Within HSE06 on r²SCAN geometries, an O atom (bonded to 4 Zn; 2.91 Å from the defect) at an O vacancy holding one H (charge +1; as H on metal; the missing O was bonded to 4 Zn; nearest metals Zn at 1.8 Å, Zn at 1.9 Å, Zn at 1.9 Å, Zn at 2.7 Å and Ga at 3.8 Å) in Ga-Zn-O in the amorphous phase (Ga:Zn at. ratio 1:5) (remark: such values missed their lab check; a learned potential made the glass) is found to have a quadrupole coupling C_Q of ¹⁷O of -2.06 MHz. An O atom (bonded to 1 In and 2 Ga; 3.48 Å from the defect) at an O vacancy (charge 0; the missing O was bonded to 1 In and 1 Ga; nearest metals In at 1.6 Å, Ga at 1.6 Å, In at 3.2 Å, Zn at 3.6 Å and Ga at 3.8 Å) in InGaZnO₄ in a low-density amorphous state at 4.75 g/cm³ was studied in r2SCAN (remark: such values missed their lab check; a learned potential made the glass), where its quadrupole coupling C_Q of ¹⁷O equals 5.58 MHz and its field-gradient asymmetry η equals 0.33. Within HSE06 on r²SCAN geometries, an O atom (bonded to 2 In and 1 Ga; 3.49 Å from the defect) at an O vacancy (charge 0; the missing O was bonded to 2 In and 2 Ga; nearest metals In at 2.0 Å, In at 2.0 Å, Ga at 2.1 Å, Ga at 2.5 Å and Ga at 3.1 Å) in amorphous In-Ga oxide (In:Ga = 1:5) (remark: such values missed their lab check; a learned potential made the glass) is found to have a quadrupole coupling C_Q of ¹⁷O of 5.31 MHz. Within HSE06 on r²SCAN geometries, an O atom (bonded to 2 In and 2 Zn; 3.05 Å from the defect) at an O vacancy holding two H (charge +2; as one H on metal and a hydroxyl; the missing O was bonded to 1 In and 3 Zn; nearest metals Zn at 2.0 Å, Zn at 2.3 Å, Zn at 2.4 Å, In at 2.4 Å and Zn at 3.2 Å) in amorphous In-Zn oxide (In:Zn = 1:3) (remark: such values missed their lab check; a learned potential made the glass) is found to have a quadrupole coupling C_Q of ¹⁷O of 1.55 MHz. Within LAK on r²SCAN geometries, an O atom (bonded to 4 In; 3.30 Å from the defect) at an O vacancy (charge +2; the missing O was bonded to 2 In and 1 Zn; nearest metals In at 2.1 Å, Zn at 2.2 Å, In at 2.6 Å, In at 3.3 Å and In at 3.4 Å) in amorphous In-Ga-Zn oxide (In:Ga:Zn = 10:1:1) (remark: such values missed their lab check; a learned potential made the glass) is found to have a quadrupole coupling C_Q of ¹⁷O of 2.33 MHz. An O atom (bonded to 1 In and 3 Zn at 1.95 to 2.48 Å) in In-Zn-O in the amorphous phase (In:Zn at. ratio 1:1) (quenched structure 4, no defects) was studied in HSE06 on r²SCAN geometries (remark: such values missed their lab check; a learned potential made the glass; the sign means little, as η is near 1), where its quadrupole coupling C_Q of ¹⁷O equals 4.42 MHz. An O atom (bonded to 1 In and 3 Zn; 3.23 Å from the defect) at an O vacancy holding two H (charge 0; as two H on metals; the missing O was bonded to 2 In and 1 Ga; nearest metals Ga at 1.8 Å, In at 2.1 Å, Zn at 3.0 Å, In at 3.2 Å and Zn at 3.4 Å) in a-In–Ga–Zn–O with cation ratio In:Ga:Zn = 5:1:6 was studied in LAK on r²SCAN geometries (remark: such values missed their lab check; a learned potential made the glass; includes a lasting rearrangement of the glass), where its quadrupole coupling C_Q of ¹⁷O equals -1.68 MHz. Within LAK on r²SCAN geometries, an O atom (bonded to 1 In, 1 Ga and 1 Zn; 3.62 Å from the defect) at interstitial H (charge +1; as a hydroxyl; nearest metals Zn at 2.3 Å, Zn at 2.4 Å, Zn at 2.5 Å, Zn at 2.6 Å and In at 2.7 Å) in a-In–Ga–Zn–O with cation ratio In:Ga:Zn = 1:1:4 (remark: such values missed their lab check; a learned potential made the glass) is found to have a quadrupole coupling C_Q of ¹⁷O of 5.24 MHz. Within HSE06 on r²SCAN geometries, an O atom (bonded to 3 In and 1 Zn; 3.50 Å from the defect) at an O vacancy holding one H (charge +1; as H on metal; the missing O was bonded to 4 In; nearest metals In at 2.0 Å, In at 2.1 Å, In at 2.2 Å, In at 2.8 Å and In at 3.7 Å) in a-In–Ga–Zn–O with cation ratio In:Ga:Zn = 4:1:1 (remark: such values missed their lab check; a learned potential made the glass) is found to have a quadrupole coupling C_Q of ¹⁷O of 1.69 MHz. An O atom (bonded to 1 In and 2 Ga at 1.85 to 2.20 Å) in amorphous In-Ga-Zn oxide (In:Ga:Zn = 3:2:1) (defect-free, quenched sample 2) was studied in r²SCAN with semicore states (remark: such values missed their lab check; a learned potential made the glass), where its quadrupole coupling C_Q of ¹⁷O equals 6.06 MHz. An O atom (bonded to 1 In, 1 Ga and 1 Zn at 1.83 to 2.12 Å) in a-In–Ga–Zn–O with cation ratio In:Ga:Zn = 2:1:1 (quenched structure 5, no defects) was studied in LAK on r²SCAN geometries (remark: such values missed their lab check; a learned potential made the glass), where its quadrupole coupling C_Q of ¹⁷O equals 3.87 MHz. Within r2SCAN, an O atom (bonded to 2 In and 1 Ga; 2.40 Å from the defect) at an O vacancy (charge 0; the missing O was bonded to 1 In and 2 Ga; nearest metals In at 1.6 Å, Ga at 1.7 Å, Ga at 2.9 Å, In at 3.1 Å and Zn at 3.4 Å) in a-In–Ga–Zn–O with cation ratio In:Ga:Zn = 1:2:1 (remark: such values missed their lab check; a learned potential made the glass; includes a lasting rearrangement of the glass) is found to have a quadrupole coupling C_Q of ¹⁷O of -3.85 MHz and a field-gradient asymmetry η of 0.65.